First-principles data

According to r2SCAN+rVV10, tetragonal YTh2Sn2S3 (I4/mmm, No. 139) has a ΔHf of -1.68 eV atom⁻¹.

According to r2SCAN, rhombohedral LiMgZnNb4N7 (R3m, No. 160) has a ΔHf of -1.00 eV atom⁻¹.

At the r2SCAN+U level, rhombohedral Li2ZrMoO6 (R3, No. 146) shows a ΔHf of -2.63 eV atom⁻¹.

According to optB86b-vdW, half-Heusler HfCoSb (F-43m) has a ΔHf of -0.70 eV atom⁻¹.

At the r2SCAN level, monoclinic La4Nd2O9 (C2/m, No. 12) shows a ΔHf of -3.65 eV atom⁻¹.

According to r2SCAN+rVV10, Sm4Ni10As7 (P-6) has a ΔHf of -0.85 eV atom⁻¹.

At the r2SCAN+rVV10 level, ZnIn2Te4 (I-4) shows a ΔHf of -0.47 eV atom⁻¹.

At the r2SCAN level, hexagonal PrNi4B (P6/mmm, No. 191) shows a ΔHf of -0.37 eV atom⁻¹.